When MoBr4 adsorbed on the Mo(110) surface precovered with 5.3 × 10^14 Br atoms/cm² (A = 1.12 nm²) is calculated with RPBE//rev-vdW-DF2 (remark: the same calculation in rev-vdW-DF2 missed its lab check on clean surfaces; it may split as it lands), the adsorption energy (negative if bound) is -0.55 eV. We ran harmonic transition-state theory on rev-vdW-DF2 on the reaction Al(C2H5)(CH3)* → Al(C2H5)* + CH3* on Al-terminated Al3Ta(110) (remark: this method missed its lab check on barriers; the saddle has no imaginary mode on a rigid slab) and found that its log10 of the forward rate constant in s⁻¹ (200 °C) is 8.1, its log10 of the forward rate constant in s⁻¹ (300 °C) is 8.7, its log10 of the forward rate constant in s⁻¹ (400 °C) is 9.2 and its log10 of the backward rate constant in s⁻¹ (300 °C, per site at unit coverages) is 10.6. When a pair of neutral Sn and Sb atoms in vacuum (lowest-lying state found, taken as positive with the positive pole at Sb) is calculated with scalar-relativistic r2SCAN, the dipole moment (2.4 Å apart) is -1.23 D. We ran DFT-r2SCAN on interstitial H near the interface of Al2O3 on GaN(0001) (5.1 Å into the amorphous Al2O3 from interface 1, the Ga face, (0001), of GaN against Al2O3, bonded to 1 O at charge +1, bonded to 1 Al at charge -1) (remark: one site in one model; a metastable level in HSE06; the H stays a proton, with its electrons on the stack's own atoms; the same calculation in HSE06 missed its lab check) and found that its transition level above valence band of GaN (0/-1) is 0.64 eV. We ran r2SCAN on r2SCAN+rVV10 geometries on a slab model of the orthorhombic Pca21 Hf0.5Zr0.5O2 (001) surface (free-standing, 6 cation layers) (c is the polar axis, cation planes alternate between Hf and Zr, top and bottom surfaces each gain 2 H2O per cell (26 Å²), face names follow the as-cut polarization) (remark: not checked against measurements) and found that its energy of the crystal that it was cut from relative to the bulk monoclinic (P21/c) phase is 55.3 meV per cation. We ran ωB97M-V/C-PCM//B3LYP-D4 on the aqueous cleavage of the Si-Ge bond of SiH(GeH3)(OH)-GeH3 (a cluster model of SiGe) by water (3 further explicit waters, in pure water, direct path with no adduct) (remark: this method missed its lab check; ωB97M-V's barriers for Ge and SiGe are far above those from measured etch rates) and found that its Gibbs energy barrier at 25 °C (largest rise from the reactants or any minimum reached first) is 91.6 kJ/mol and its log10 of the Eyring rate per bond in s⁻¹ (25 °C, in pure water) is -3.2. When the gas-phase reaction Hf(iBu)4 → HfH(iBu)3 + Me2C=CH2 is calculated with transition-state theory on PBE0-D3(BJ) (remark: not checked against measurements; the saddle lies below the separated products), the log10 of the high-pressure rate constant in s⁻¹ (200 °C) is 1.2, the log10 of the high-pressure rate constant in s⁻¹ (300 °C) is 3.2 and the log10 of the high-pressure rate constant in s⁻¹ (400 °C) is 4.7. We ran LAK on r2SCAN geometries on a Ga atom (bonded to 5 O; 3.15 Å from the defect) at interstitial H (charge -1; as a hydroxyl; nearest metals Ga at 2.3 Å, Zn at 2.5 Å, Zn at 2.5 Å, Zn at 2.5 Å and Ga at 2.6 Å) in amorphous mixed oxide of indium, gallium and zinc in the atomic proportions 4:2:3 (remark: such values missed their lab check; a learned potential made the glass; it may ionize in a larger cell; metals trap two of the electrons, and in HSE06 such forms are almost never as stable as charge +1) and found that its quadrupole coupling C_Q of ⁷¹Ga is 26.7 MHz. We ran HSE06 on r2SCAN geometries on an O atom (neighbours Zn at 2.06 Å (which has 4 O), In at 2.11 Å (5 O), In at 2.13 Å (5 O), In at 2.15 Å (6 O); 2.65 Å from the defect) at an O vacancy holding one H (charge +1; as H on metal; the missing O was bonded to 3 In and 1 Zn; nearest metals Zn at 2.0 Å, In at 2.2 Å, In at 2.2 Å, In at 2.7 Å and Zn at 3.3 Å) in amorphous In-Zn oxide (In:Zn = 1:1) (remark: such values missed their lab check; a learned potential made the glass; the sign means little, as η is near 1) and found that its quadrupole coupling C_Q of ¹⁷O is 2.83 MHz and its field-gradient asymmetry η is 0.93. We ran harmonic transition-state theory on optB88-vdW//rev-vdW-DF2 on Al–CH3 bond cleavage in Al(Me-amd)(CH3)* to give Al(Me-amd)* and CH3* on the Al/Sc-terminated (111) surface of Al3Sc (Me-amd: N,N'-dimethylacetamidinate) (remark: the same calculation in rev-vdW-DF2 missed its lab check on barriers) and found that its log10 of the forward rate constant in s⁻¹ (200 °C) is 1.1, its log10 of the forward rate constant in s⁻¹ (300 °C) is 3.2, its log10 of the forward rate constant in s⁻¹ (400 °C) is 4.6 and its log10 of the backward rate constant in s⁻¹ (300 °C, per site at unit coverages) is 8.3. When CH3CH(O)CH2NCH adsorbed on Ni-terminated δ-Ni2Si(100) (axes b < a < c) is calculated with rev-vdW-DF2, the shortest bond from adsorbate C to surface Ni is 1.87 Å, the shortest bond from adsorbate N to surface Ni is 1.93 Å, the shortest bond from adsorbate O to surface Si is 1.72 Å, the shortest bond from adsorbate O to surface Ni is 2.12 Å, the longest C-N bond length within the adsorbate is 1.47 Å and the longest C-C bond length within the adsorbate is 1.54 Å. We ran a mean-field microkinetic model on rev-vdW-DF2 (worse than guessing on published processes) on Ni(PF3)4/SiH3Cl thermal ALD of NiSi2 (Ni(PF3)4 dosed first) on Si-terminated NiSi2(111) (doses: 10 Pa for 2 s then 100 Pa for 10 s, with 5 s purges) (remark: this model missed its lab check; no growth of NiSi2; that may be false, as this functional puts deposition too far uphill) and found that its net Ni growth per cycle (400 °C) is 0.00 atoms/nm² and its net Si growth per cycle (400 °C) is 0.00 atoms/nm².